DFT results

crystal  symmetry  system  method  remark  result
a-In–Ga–Zn–O with cation ratio In:Ga:Zn = 2:2:1  -  O atom (bonded to 2 In, 1 Ga and 1 Zn at 1.88 to 2.26 Å), no defects, quench #2  r2SCAN  such values missed their lab check; a learned potential made the glass  ¹⁷O QCC (C_Q) -2.21 MHz; EFG asymmetry parameter η 0.35
reaction NH3* → NH2* + H* on Ru(0001) precovered with 1.9 chd per nm²  -  1.59 nm² cell, chd: 1,3-cyclohexadiene  optB88-vdW//rev-vdW-DF2  the same calculation in rev-vdW-DF2 missed its lab check on clean surfaces' barriers; any barrier to entering the layer is left out  E_TS relative to the gas-phase reactant 0.19 eV
cubic MgO (211) surface  Fm-3m, #225  slab thickness 15.4 Å, 1×1 surface unit cell, geometry optimized, interplanar distance at the cut 0.86 Å, mixed Mg/O termination on both faces, O at depth 2.05 Å from the uppermost atom  r2SCAN  -  outward relaxation relative to the bulk-terminated position 0.02 Å; displacement parallel to the surface from the ideal bulk site 0.08 Å; Bader effective charge Q -1.66 e; nearest O–Mg separation 2.052 Å
gas-phase dissociative ionization e⁻ + BMe(OH) → BMe⁺ + OH + 2 e⁻  -  -  ωB97M-V//ωB97X-D3(BJ)  not checked against measurements  thermochemical threshold E_th(0 K) 13.86 eV
Al-doped SiGe (F-43m, 7.3×10²⁰ cm⁻³, 3.12% of Ge sites substituted)  -  ordered-alloy model without spin-orbit coupling, periodic arrangement of neutral dopant atoms, undoped bulk r2SCAN cell dimensions  LAK on r²SCAN geometries  not checked against measurements  E_V − E_F (undoped host with the same number of holes in jellium) 0.289 eV
breaking of the In-As bond in a cluster model of InAs, InCl2(H2O)-AsH2, on reaction with HCl in the aqueous phase  -  pathway with the new ligand coordinating to the metal first, 3 additional explicit waters, preformed etchant complex at 1 mol/L  ωB97M-V/SMD//B3LYP-D4  this method missed its lab check; the change with temperature is unreliable; the metal has fewer neighbors than in many solids, so may react far more easily than its film; the metal may hold too few waters; ωB97M-V's barriers on metals are below measured ones  Gibbs free energy of activation ΔG‡ at 80 °C for the greatest climb from the reactants or any previously reached minimum 51.4 kJ/mol; log10 of the Eyring rate constant per bond (s⁻¹) at 80 °C and 1 M preassociated etchant 5.3
bare (100)-oriented silicon surface with asymmetric dimers in a primitive (2×2) pattern  -  N atom (bonded to N and C, and to Si of the surface) of intact adsorbed benzotriazole, at a coverage of 0.85/nm²  r²SCAN ΔSCF on r²SCAN+rVV10 geometries  its lab check passed, but had no case like this; less sure, as electrons probably drifted into a level that the hole pulls down  N 1s BE (vs. E_vac of the adsorbate-free surface, one-point calibration to experiment) 406.05 eV
4H-SiC(0001) with a monolayer of H (one on each outermost Si atom)  -  etch step (*C)3SiF + HF(g) → (*C)2SiF2 + *CH (HF breaking the Si-C back bond), 0.98 nm² supercell  transition-state theory on HSE06-D3(BJ)//r²SCAN+rVV10  r2SCAN+rVV10 missed its lab check on barriers; on the hexagonally stacked one of this polytype's two terraces  common logarithm of the rate in s⁻¹ per empty site for crossing the barrier from the gas at 1 Torr and 25 °C -37.7; common logarithm of the rate in s⁻¹ per empty site for crossing the barrier from the gas at 1 Torr and 250 °C -20.5; common logarithm of the rate in s⁻¹ per empty site for crossing the barrier from the gas at 1 Torr and 600 °C -11.2; log10 of the elementary-step rate constant in s⁻¹ from the adsorbed state at T = 25 °C -32.2; log10 of the elementary-step rate constant in s⁻¹ from the adsorbed state at T = 250 °C -13.6
the gas-phase dissociative ionization e⁻ + Al(vinyl)2 → Al(vinyl)⁺ + C2H3 + 2 e⁻  -  -  ωB97M-V//ωB97X-D3(BJ)  not checked against measurements  thermochemical threshold E_th(0 K) 9.91 eV
unsupported (001) nanosheet comprising 8 cationic layers of orthorhombic Pca21-HfO2  -  polarization along c, per 26 Å² cell: 2 H2O on each side, 1 H⁺ removed from the positive side and added to the negative side  r²SCAN+rVV10  not checked against measurements  layer-resolved ECoN, cation layer 1 from the positive (P+) polar surface 6.8; layer-resolved ECoN, cation layer 2 from the positive (P+) polar surface 6.8; layer-resolved ECoN, cation layer 3 from the positive (P+) polar surface 6.8; layer-resolved ECoN, cation layer 4 from the positive (P+) polar surface 6.8; layer-resolved ECoN, cation layer 5 from the positive (P+) polar surface 6.8; layer-resolved ECoN, cation layer 6 from the positive (P+) polar surface 6.8
quartz (SiO2)  P3_221, #154  hafnium interstitial (Hf_i), lowest-energy structure on the migration pathway  HSE06  depends on the cell's size; a rival form or path lies close; not checked against measurements  lowest principal value of the elastic dipole tensor for q = +4, E_F = E_VBM (positive = expansive) -14.1 eV; intermediate principal component of the defect elastic dipole in charge state +4, Fermi energy at the valence-band maximum, positive for a defect that expands the host -5.1 eV; highest elastic dipole principal value for the defect with charge +4, Fermi level at the top of the valence band (expansion positive) -2.7 eV
heavily B-doped Si3Ge (P-4m2) with 3.12% substitution on the Ge sublattice (3.8×10²⁰ cm⁻³)  -  ordered-alloy model without spin-orbit coupling, periodic arrangement of neutral dopant atoms, undoped bulk r2SCAN cell dimensions  HSE06 on r²SCAN geometries  not checked against measurements  hole–dopant coupling strength (RMS matrix element × cell volume, Δk = 0.49 Å⁻¹, 0.25 eV from the VBM) 15 eV Å³
TiN (100), bare  -  reaction Ru(chd)(CO)3 → Ru(chd)(CO)2* + CO* (Ru(chd)(CO)3 = tricarbonyl(1,3-cyclohexadiene)ruthenium) at a full inhibitor layer of acetic acid (bound by AcOH → C2H3O2* + ½ H2; 5.6 per nm²), less one molecule per cell,, cell footprint 1.78 nm², gas pressure set to 10 Pa  transition-state theory on r²SCAN+rVV10  not checked against measurements; from a constrained structure, not a true saddle; its electronic state is in doubt; with estimated vibrations  log10 of the reverse rate constant in s⁻¹ at 250 °C 8.2
Ta(HCl)(NH) on N-terminated ε-TaN(10-11)  -  -  rev-vdW-DF2  this method missed its lab check; some starts fell apart, so it may be short-lived  E_f (vs. Ta(s), HCl(g), NH3(g), H2(g)) -0.86 eV
reaction HF* → F* + H* on Al-terminated θ-CuAl2(001) precovered with 10.9 F per nm²  -  1.46 nm² surface supercell  harmonic transition-state theory on rev-vdW-DF2  this method missed its lab check on clean surfaces' barriers; the layer has a lower arrangement that the search missed; the barrier may be too high, as the path starts above the reactants' lowest state; the surface itself rearranges; counts from the reactant's rearranged layer; the top may be too high, as its layer is in a higher form than the reactant's; the search may have missed a lower arrangement of the layer; may include a further rebuilding of the surface; any barrier to entering the layer is left out; the saddle is mainly another motion than the bond's breaking  log10 of the unblocked reaction probability per gas-surface encounter at 300 °C (no blocking by the layer) -2.1
an isolated pair of neutral Sr and Au atoms  -  lowest electronic state found  scalar-relativistic r²SCAN  -  highest occupied orbital eigenvalue ε_H at 0.35 Å -4.61 eV; highest occupied orbital eigenvalue ε_H at 0.4 Å -3.09 eV; highest occupied orbital eigenvalue ε_H at 0.45 Å -2.32 eV; highest occupied orbital eigenvalue ε_H at 0.5 Å -2.75 eV; highest occupied orbital eigenvalue ε_H at 0.6 Å -3.32 eV; highest occupied orbital eigenvalue ε_H at 0.7 Å -3.02 eV
isolated system of one neutral bromine atom and one neutral tellurium atom  -  putative electronic ground state  scalar-relativistic r²SCAN  -  highest occupied orbital eigenvalue ε_H at 0.7 Å -2.93 eV; highest occupied orbital eigenvalue ε_H at 0.8 Å -2.92 eV; highest occupied orbital eigenvalue ε_H at 0.9 Å -3.01 eV; highest occupied orbital eigenvalue ε_H at 1 Å -3.16 eV; highest occupied orbital eigenvalue ε_H at 1.1 Å -3.30 eV; highest occupied orbital eigenvalue ε_H at 1.2 Å -3.42 eV
clean W(110)  -  tetrakis(dimethylamido)hafnium adsorbed on a full inhibitor layer of diethyl sulfide (bound by Et2S → C2H5S* + C2H5*; 2.7 per nm²), 1.48 nm² surface unit cell  r²SCAN+rVV10  not checked against measurements  molecular E_ads, negative for exothermic adsorption -0.77 eV
Ga⁻ formation from gaseous Ga(NH3) by electron attachment with loss of neutral NH3  -  -  r²SCAN-D4//ωB97X-D3(BJ)  not checked against measurements; an atom's spin-orbit lowering may be too small  thermochemical threshold E_th(0 K) 0.01 eV
cubic CoSi2  Fm-3m, #225  suspended (100)-oriented film, 0.71 nm in thickness,, 5-atomic-layer slab, Si termination on both surfaces, ordered Cl overlayer adsorbed on the upper one at a coverage of 7.1 atoms/nm², 300 K, current ∥ [001]  RPBE on rescaled r²SCAN geometries  not checked against measurements  ballistic conductance per unit width for a Fermi level shift of -0.2 eV 7.33 G₀/nm; ballistic conductance per unit width for a Fermi level shift of -0.1 eV 6.92 G₀/nm; ballistic conductance per unit width for a Fermi level shift of +0.1 eV 7.45 G₀/nm; ballistic conductance per unit width for a Fermi level shift of +0.2 eV 7.16 G₀/nm
In2O3 in the amorphous phase  -  In atom (bonded to 5 O at 2.06 to 2.47 Å), no defects, quench #3  r2SCAN  such values missed their lab check, which had only other elements; a learned potential made the glass; the sign means little, as η is near 1  quadrupole coupling constant C_Q of ¹¹⁵In -223 MHz; EFG asymmetry parameter η 0.94
polar orthorhombic (Pca21) ZrO2 with Y on 6.25% of the cation sites and compensating vacancies on 1.56% of the O sites  -  (001) film, +2% biaxial strain, one Zr30Y2O63 SQS  r²SCAN+rVV10  -  average Bader charge per Y atom 2.25 e; average Bader charge per Zr atom 2.69 e; average Bader charge per O atom -1.35 e
Co(0001): cyclo[C(CHCH)CHCHCHCH]* → cyclo[C(CHC)CHCHCHCH]* + H*  -  -  RPBE//rev-vdW-DF2  -  E_TS − E_IS, with the adsorbed reactant as initial state 0.56 eV
the second transition state in the aqueous oxidation of the Si-As bond of SiH2(OH)-AsH2 (a cluster model of arsenic-doped silicon) by HO2⁻  -  3 further explicit waters, etchant at 1 mol/L, multistep oxidation; at this point: As-O forms, Si-As breaks, O-O breaks and H transfer  B3LYP-D4/C-PCM  -  Si–As_LG distance (LG: leaving group) 2.630 Å; abs(ν_imag) 387 1/cm
Σ35 (513)[11-2] symmetric tilt grain boundary in fcc Al  -  -  r2SCAN  not checked against measurements  work of separation W_sep to relaxed, clean crystal surfaces 1.67 J m⁻²; work of separation of the perfect crystal along the grain boundary planes 2.25 J m⁻²
the gas-phase reaction CH3C(O)OH + cyclo[OSiH2OSiH2OSiH2OSiH2] → CH3C(O)OSiH2OSiH2OSiH2OSiH2OH  -  second reactant: a molecular model of a siloxane ring of four Si; surface modeled: silica  transition-state theory with Eckart tunneling on ωB97M-V//ωB97X-D3(BJ)  not checked against measurements  log₁₀ reaction probability per collision (100 °C, high-pressure limit) -13.0; log₁₀ reaction probability per collision (200 °C, high-pressure limit) -11.6; log₁₀ reaction probability per collision (300 °C, high-pressure limit) -10.7; log₁₀ reaction probability per collision (400 °C, high-pressure limit) -10.0
reduced-density amorphous InGaZnO4 (ρ = 4.75 g cm⁻³)  -  Ga atom (bonded to 4 O at 1.78 to 1.97 Å), no defects, quench #1  r2SCAN  such values missed their lab check; a learned potential made the glass  ⁷¹Ga quadrupolar coupling constant C_Q 27.2 MHz; EFG asymmetry parameter η 0.82
Bi + Bi system (two neutral atoms in free space)  -  lowest-energy electronic solution found, vs. two non-interacting atoms  scalar-relativistic LDA  not checked against measurements; lacks spin-orbit coupling, which matters here  two-body interaction energy at 1.2 Å separation 189.2 eV; two-body interaction energy at 1.3 Å separation 123.0 eV; two-body interaction energy at 1.4 Å separation 80.30 eV; two-body interaction energy at 1.5 Å separation 52.39 eV; two-body interaction energy at 1.6 Å separation 33.82 eV; two-body interaction energy at 1.8 Å separation 12.76 eV
tetragonal Pt5InAs  P4/mmm, #123  DFT-r2SCAN optimised crystal structure  r²SCAN + Boltzmann transport with a constant mean free path  not checked against measurements  three-axis average of the transverse orbital MR at a field-mean free path product of 100 T nm 1.6 %; three-axis average of the transverse orbital MR at a field-mean free path product of 1000 T nm 47 %; longitudinal orbital magnetoresistance Δρ/ρ at Bℓ = 100 T nm, averaged over three axes 0.37 %; longitudinal orbital magnetoresistance Δρ/ρ at Bℓ = 1000 T nm, averaged over three axes 12 %
anatase TiO2 with 2 Sc for Ti and 2 Ta for Ti in 8 formula units  -  lowest arrangement found, stress-free, space group P-1, the ideal anatase cell's axes a ≤ b, single domain at 0 K and fixed strain  LDA  the same calculation in r2SCAN+rVV10 missed its lab check  smallest eigenvalue of the static dielectric tensor 17.7; median eigenvalue of the static permittivity tensor ε_s 47.3; maximum static dielectric eigenvalue ε_max 87.7
β-ZrF4(-111)  -  reaction ZrBr2* + F* + HBr(g) → ZrBr3* + HF(g) at a top Zr atom (originally bonded to 6 F), 1.80 nm² cell  RPBE//r²SCAN+rVV10  not checked against measurements; a state may be metastable  ligand-uptake reaction energy 0.67 eV
an isolated pair of neutral Zn and Pd atoms  -  lowest electronic state found, relative to the separate atoms  scalar-relativistic PBE0  not checked against measurements  two-body interaction energy at 0.7 Å separation 615.5 eV; two-body interaction energy at 0.8 Å separation 369.7 eV; two-body interaction energy at 0.9 Å separation 231.0 eV; two-body interaction energy at 1 Å separation 146.5 eV; two-body interaction energy at 1.1 Å separation 93.45 eV; two-body interaction energy at 1.2 Å separation 59.39 eV